Simulation summary

| formula | space group | case | functional | remark | result |
|---|---|---|---|---|---|
| interstitial O atom beneath the Ru(10-10) surface | - | 10 O* per cell, areal density 14.4 nm⁻², weakest-binding one moved to its minimum-energy site 2.15–4.3 Å under the surface, other O* staying adsorbed | BEEF-vdW on rescaled rev-vdW-DF2 geometries | the same calculation in rev-vdW-DF2 missed its lab check on pure metals; reference state: metastable, as a structure with a displaced host atom lies lower | energy with respect to surface-adsorbed O 0.89 eV |
| amorphous gallium zinc oxide with an atomic Ga:Zn ratio of 1:2 | - | O atom (neighbours Ga at 1.82 Å (which has 4 O), Ga at 1.84 Å (4 O), Zn at 1.96 Å (3 O); 2.49 Å from the defect) at an O vacancy with one H 2.9 Å away (charge 0; as H on metal; the missing O was bonded to 1 Ga and 3 Zn; the metals nearest to the vacant site are Zn at 1.7 Å, Zn at 1.9 Å, Ga at 3.4 Å, Zn at 3.4 Å and Ga at 3.6 Å) | HSE06 on r2SCAN geometries | not checked against measurements; a learned potential made the glass; this form is never the stable one in HSE06 | ¹⁷O a_iso -49.2 MHz; ¹⁷O hyperfine coupling Axx (smallest-magnitude principal value) -44.3 MHz; ¹⁷O hyperfine coupling Ayy (intermediate-magnitude principal value) -44.5 MHz; largest-magnitude principal component of the oxygen-17 hyperfine interaction -59.0 MHz |
| Cd-doped Ge (Fd-3m, 6.8×10²⁰ cm⁻³, 1.56 at.% substitutional Cd) | - | non-SOC calculation, ordered array of neutral impurities, host at its undoped r2SCAN lattice constants, conduction band edge defined at L | LAK on r2SCAN geometries | the same calculation in HSE06 missed its lab check | absorption-edge blueshift of the pristine host in the rigid-band approximation (RBA) at equivalent hole doping 0.877 eV; optical hole mass with EF shifted rigidly in the undoped host bands to give the same hole count 0.327 m₀; unscreened ħω_p (undoped host, rigid bands, same hole concentration) 2.40 eV |
| amorphous 2:3:1 indium-gallium-zinc oxide | - | In atom (bonded to 6 O; 2.96 Å from the defect) at an O vacancy (charge +2; the missing O was bonded to 1 In and 2 Ga; nearest metals Ga at 1.9 Å, Ga at 2.3 Å, In at 2.5 Å, In at 3.0 Å and Ga at 3.2 Å) | r2SCAN meta-GGA | such values missed their lab check, which had only other elements; a learned potential made the glass | ¹¹⁵In C_Q -188 MHz; EFG tensor asymmetry 0.85 |
| wurtzite GaN | - | F interstitial complexed with Ca incorporated on the Ga sublattice, charge -1, spin 1/2, about C1 symmetry, nucleus: N with 3 Ga at 1.89 to 2.04 Å and 1 Ca at 2.40 Å, with the most spin | HSE06 hybrid DFT | - | local p-channel spin population (PAW-sphere projection) 0.524 electrons |
| Si | Fd-3m | Ge on an interstitial site at the Frank sessile partial dislocation of interstitial type, Burgers vector 1/3⟨111⟩, line along ⟨110⟩, fault plane (111), core structure: 5/7 ring, with every atom fourfold, one defect per 15.4 Å of line | HSE06 on r2SCAN geometries | not checked against measurements | stable q (core site, EF − EV = Eg/2) 0.00 e; most stable charge state in the bulk with the Fermi level at mid-gap 2 e; charge transition level ε(+2/0) in the bulk, relative to the VBM 0.63 eV |
| amorphous Ga-Zn oxide (Ga:Zn = 1:1) | - | Ga atom (bonded to 5 O; 2.95 Å from the defect) at an O vacancy with one H 4.0 Å away (charge -1; as H on metal; the missing O was bonded to 2 Ga and 2 Zn; the metals nearest to the vacant site are Ga at 1.3 Å, Zn at 1.8 Å, Zn at 2.1 Å, Zn at 3.2 Å and Zn at 3.4 Å) | r2SCAN meta-GGA | such values missed their lab check; a learned potential made the glass; metals trap two of the electrons | gallium-71 quadrupolar coupling C_Q 21.0 MHz; EFG tensor asymmetry 0.26 |
| wurtzite AlN | P63mc | Li on Al's site next to Zn on Al's site, charge -1, spin 1, about Cs symmetry | HSE06 hybrid DFT | - | sum of Al atomic spin populations 0.00 electrons; sum of Li atomic spin populations 0.07 electrons; sum of N atomic spin populations 1.91 electrons; sum of Zn atomic spin populations 0.02 electrons |
| α-Al2O3 | R-3c | Hf incorporated on the Al sublattice complexed with C incorporated on the O sublattice, charge 0, spin 1/2, about C1 symmetry, nucleus: Al with 5 O at 1.87 to 2.06 Å and 1 C at 1.91 Å, 1.91 Å from the atom with the most spin | DD-PBE0 on HSE06 geometries | - | ²⁷Al quadrupolar coupling constant -13.8 MHz; net spin within the atom's Voronoi cell 0.005 electrons |
| (2 × 2) reconstruction of H-covered GaP(001) | - | reaction Zn(C2H5)2(g) + H* → ZnC2H5* + C2H6(g) (exchange with a surface group; the molecule's C atom bonds to the surface group's H atom, and the rest of the molecule stays on the surface) at a surface P atom, singly H-terminated dimers, 1.18 nm² in-plane cell | transition-state theory on RPBE//r2SCAN+rVV10 | not checked against measurements | log10 of the reaction rate per free site (s⁻¹) from the gas phase at 1 Torr and 400 °C -7.0; log10 of the reaction rate per free site (s⁻¹) from the gas phase at 1 Torr and 550 °C -5.3; log10 of the reaction rate per free site (s⁻¹) from the gas phase at 1 Torr and 700 °C -4.1 |
| the reaction SiH2I2* → SiHI2* + H* on Ni-terminated δ-Ni2Si(100) (axes b < a < c) precovered with 5.7 Cl per nm² | - | 1.05 nm² cell | harmonic transition-state theory on rev-vdW-DF2 | this method missed its lab check on clean surfaces' barriers | log10(k_rev/s⁻¹) at 300 °C, per site at unit coverages 6.4; log10 of the reactive uptake coefficient at 300 °C, excluding site blocking by the layer 0.0 |
| C adatom sitting over a second-layer C, with a dangling bond and three Si back-bonds, near the nitrided SiO2 interface on polar 4H-SiC faces | - | 0.5 Å into the amorphous SiO2 from interface 1, the Si face, (0001), of 4H-SiC against nitrided SiO2, total charge +1, reaction: C-H → bare C + H in a nearby bond | HISS | one path at one site in one model; a route with other bond changes is lower; the bonds that change differ from those named; an end point may not be fully relaxed; more than one step, with one saddle converged; the same calculation in HSE06 missed its lab check | energy of the transition state relative to the neutral passivated site alone and a hole at the valence edge of 4H-SiC 2.58 eV |
| adsorbed WCl5 on the Si-terminated tetragonal-phase WSi2(112) slab with a preadsorbed CH3 coverage of 4.8 nm⁻² | - | surface cell area 1.24 nm² | r2SCAN+rVV10//rev-vdW-DF2 | the same calculation in rev-vdW-DF2 missed its lab check on clean surfaces; an adsorbed state may be short-lived | Ead (negative = bound) -0.71 eV |
| NH3-assisted Si(NHSiH3)(NH2)2-NH2 + H2O reaction (aqueous Si–N cleavage, silicon nitride cluster model) | - | plus 3 explicit H2O, etchant conc. 1 M, proceeding associatively | ωB97M-V/SMD//B3LYP-D4 | this method missed its lab check; ωB97M-V's Si-N barriers are far below those from measured etch rates | gas-phase electronic energy component of the Gibbs free energy of activation at 25 °C 7.6 kJ mol⁻¹; implicit-solvent correction to the activation free energy at 25 °C -12.6 kJ mol⁻¹; zero-point component ΔE_ZPE of the Gibbs activation energy at 25 °C 11.8 kJ mol⁻¹; thermal enthalpy component of the free energy barrier at 25 °C -7.9 kJ mol⁻¹; activation entropy term −TΔS‡ at 25 °C 69.9 kJ mol⁻¹ |
| amorphous gallium zinc oxide with an atomic Ga:Zn ratio of 1:5 | - | O atom (bonded to 4 Zn; 2.66 Å from the defect) at an O vacancy (charge +2; the missing O was bonded to 4 Zn; nearest metals Zn at 2.1 Å, Zn at 2.4 Å, Zn at 2.6 Å, Zn at 3.0 Å and Ga at 3.2 Å) | LAK on r2SCAN geometries | such values missed their lab check; a learned potential made the glass; includes a lasting rearrangement of the glass | ¹⁷O quadrupolar coupling constant C_Q -1.23 MHz |
| gas-phase ligand exchange Sc(Me-amd)Cp2 + SiH3N(CH3)2 → Sc(N(CH3)2)Cp2 + SiH3N(C(CH3)(NCH3))(CH3) | - | Me-amd: N,N'-dimethylacetamidinate | transition-state theory with Eckart tunneling on ωB97M-V//ωB97X-D3(BJ) | not checked against measurements | log10 of the ratio of reaction rate to collision rate at 100 °C in the high-pressure limit -17.8; log10 of the ratio of reaction rate to collision rate at 200 °C in the high-pressure limit -15.7; log10 of the ratio of reaction rate to collision rate at 300 °C in the high-pressure limit -14.4; log10 of the ratio of reaction rate to collision rate at 400 °C in the high-pressure limit -13.4 |
| Mn substituting for Ni at the (111) twin boundary in MnP-type NiSi | - | 2.63 solute atoms per nm² | LDA + Landauer transport | the same calculation in r2SCAN missed its lab check on pure metals' clean boundaries; what a magnetic solute adds depends strongly on the functional; may not be converged | specific resistance for spin-up electrons 3.11 fΩ m²; specific resistance of the spin-down channel 3.86 fΩ m² |
| gas-phase protolysis TiCpCl3 + HCl → TiCl4 + CpH | - | - | transition-state theory with Eckart tunneling on ωB97M-V//ωB97X-D3(BJ) | this method missed its lab check on rates | decadic logarithm of the reaction rate constant in cm³ per molecule per second at 100 °C in the high-pressure limit -35.9; decadic logarithm of the reaction rate constant in cm³ per molecule per second at 200 °C in the high-pressure limit -31.3; decadic logarithm of the reaction rate constant in cm³ per molecule per second at 300 °C in the high-pressure limit -28.3; decadic logarithm of the reaction rate constant in cm³ per molecule per second at 400 °C in the high-pressure limit -26.1 |
| BAs | F-43m | in uniaxial strain normal to (111), lateral lattice held | r2SCAN meta-GGA | - | separation of the boron–arsenic neighbours most extended by the load at 0% applied tensile strain 2.072 Å; separation of the boron–arsenic neighbours most extended by the load at 1.2% applied tensile strain 2.092 Å; separation of the boron–arsenic neighbours most extended by the load at 3% applied tensile strain 2.124 Å; separation of the boron–arsenic neighbours most extended by the load at 6% applied tensile strain 2.183 Å; separation of the boron–arsenic neighbours most extended by the load at 9% applied tensile strain 2.251 Å; separation of the boron–arsenic neighbours most extended by the load at 12% applied tensile strain 2.329 Å |
| (Al, F) co-substituted perovskite BaZrO3 (1 Al on Zr sites and 1 F on O sites per 8 formula units) | - | minimum-energy configuration among those sampled, fully optimized, P4 symmetry, a ≤ b ≤ c in pseudocubic notation | PBEsol on r2SCAN+rVV10 geometries | not checked against measurements; its symmetry isn't settled | a-axis Born effective charge averaged over the Ba atoms 2.72 e; ⟨Z*bb⟩ of Ba 2.72 e; mean cc component of the Born effective charge tensor of Ba 2.81 e; a-axis Born effective charge averaged over the Zr atoms 5.98 e; ⟨Z*bb⟩ of Zr 5.98 e; mean cc component of the Born effective charge tensor of Zr 5.81 e |
| amorphous Ga-Zn oxide (Ga:Zn = 5:1) | - | Ga atom (with a share of the trapped electrons; neighbours O at 1.85, 1.87 and 1.96 Å; nearest metal Zn at 2.64 Å; 1.7 Å from the defect) at an O vacancy (charge 0; the missing O was bonded to 2 Ga and 1 Zn; nearest metals Zn at 1.6 Å, Ga at 1.7 Å, Ga at 1.7 Å, Ga at 3.2 Å and Ga at 3.7 Å) | r2SCAN meta-GGA | not checked against measurements; a learned potential made the glass; with the core hole its sign may differ | initial-state Ga 1s binding energy relative to the average for gallium in the defect-free film 0.58 eV; Ga 1s BE shift (initial state only, same atom, defective minus pristine) 0.35 eV |
| amorphous 1:1:2 indium-gallium-zinc oxide | - | O atom (bonded to 1 Ga and 2 Zn; 3.10 Å from the defect) at an O vacancy with one H 3.4 Å away (charge -1; as H on metal; the missing O was bonded to 1 Ga and 3 Zn; the metals nearest to the vacant site are Zn at 1.5 Å, Ga at 1.6 Å, Zn at 2.8 Å, Zn at 3.3 Å and Zn at 3.4 Å) | r2SCAN meta-GGA | such values missed their lab check; a learned potential made the glass; metals trap two of the electrons, and in HSE06 such forms are almost never as stable as charge +1 | ¹⁷O quadrupolar coupling constant C_Q 5.18 MHz; EFG tensor asymmetry 0.14 |
| InGaZnO4 | P2/m | vacancy on the In sublattice complexed with a Ga-on-Zn antisite defect, with an ordered cation distribution, In sublattice site surrounded by 6 O at 2.19 Å on average, net spin moment 1 μB when the charge is -1 and 0 μB when it is -2 | HISS | this method missed its lab check | E(-2/-1) - E_VBM 1.87 eV; E_CBM - E(-2/-1) 2.18 eV |
| rs-Zn0.67Mg0.33O with 4.17% Ce and 4.17% charge-compensating vacancies on the cation sites | - | fully relaxed Zn28Mg16Ce2O48 supercell, one special quasi-random structure | r2SCAN meta-GGA | the same calculation in r2SCAN+rVV10 missed its lab check | energy difference from the wurtzite phase, E − E_wurtzite 25.3 meV per formula unit |